Relaxed structures from a DFT study of the aqueous cleavage of the B-O bond of [BF3-OSiH3]⁻ (a cluster model of borosilicate glass) by water (helped by H3PO4); 3 further explicit waters

They can include metastable forms and fragments. Learned potentials proposed many of the starting structures.

The reactants' complex (1 B, 3 F, 14 H, 9 O, 1 P and 1 Si atoms, charge -1, singlet), relaxed in B3LYP-D4 in a continuum of water:
29
pbc="F F F"
F -1.025 1.957 1.502
B 0.391 2.007 1.607
F 0.897 2.565 0.395
F 0.742 2.858 2.676
O 0.925 0.675 1.802
Si 2.123 0.216 2.853
O -2.616 -3.029 -1.773
O 0.029 -2.411 -1.965
P 0.502 -1.176 -1.286
O 0 -1.181 0.209
O 2.07 -1.108 -1.305
O 0.033 0.169 -1.934
O 3.081 1.191 -0.654
O -2.064 1.228 -0.997
O -3.799 -0.821 -0.69
H 3.32 1.076 2.696
H 2.457 -1.184 2.509
H 1.649 0.288 4.256
H -2.72 0.494 -0.847
H -1.653 -2.824 -1.875
H -2.937 -3.19 -2.674
H 0.34 -0.437 0.797
H 2.474 -0.207 -1.055
H 3.399 1.663 -1.439
H 2.344 1.734 -0.308
H -0.843 0.591 -1.565
H -1.787 1.519 -0.106
H -3.951 -1.031 0.244
H -3.378 -1.635 -1.071

The products' complex (1 B, 3 F, 14 H, 9 O, 1 P and 1 Si atoms, charge -1, singlet), relaxed in B3LYP-D4 in a continuum of water:
29
pbc="F F F"
F -2.195 1.914 -2.966
B -1.109 1.351 -2.253
F -1.211 -0.079 -2.389
F 0.107 1.763 -2.84
O -2.913 0.619 0.91
Si -3.734 -0.78 0.566
O -1.114 1.75 -0.866
O 1.667 -0.002 2.702
P 0.412 0.079 1.769
O 0.22 -1.316 1.08
O -0.796 0.461 2.554
O 0.8 1.115 0.648
O 0.89 -1.57 -1.369
O 2.957 0.201 -0.891
O 3.83 -0.784 1.519
H -4.439 -1.29 1.77
H -4.718 -0.435 -0.485
H -2.818 -1.836 0.07
H -1.884 1.403 -0.361
H 0.029 1.382 -0.003
H 2.526 -0.338 2.26
H 0.51 -1.42 0.095
H -2.18 0.572 1.585
H 0.184 -1.074 -1.832
H 1.686 -0.994 -1.422
H 2.285 0.754 -0.439
H 3.449 0.795 -1.478
H 3.664 -0.491 0.589
H 3.895 -1.751 1.477

An intermediate (1 B, 3 F, 14 H, 9 O, 1 P and 1 Si atoms, charge -1, singlet), relaxed in B3LYP-D4 in a continuum of water:
29
pbc="F F F"
F -2.777 2.508 -0.39
B -1.836 2.692 -1.296
F -1.815 1.952 -2.386
F -0.928 3.631 -1.118
O -0.266 0.857 0.929
Si -0.601 1.726 2.302
O 1.373 1.254 -1.204
O 1.734 -2.506 -0.926
P 2.233 -1.806 0.422
O 1.016 -1.364 1.222
O 3.041 -0.502 -0.044
O 3.196 -2.726 1.093
O 0.069 -0.983 -2.302
O -1.25 -2.852 1.099
O -2.071 -0.778 -0.561
H -1.829 1.216 2.962
H -0.813 3.133 1.895
H 0.533 1.637 3.256
H 1.635 2.149 -1.465
H 0.751 1.35 -0.445
H 1.071 -1.959 -1.456
H 0.247 -0.014 1.046
H 2.481 0.191 -0.493
H 0.509 -0.125 -2.125
H -0.754 -0.942 -1.754
H -1.049 -3.681 0.64
H -0.378 -2.384 1.173
H -1.914 -1.589 -0.024
H -1.608 -0.085 -0.048
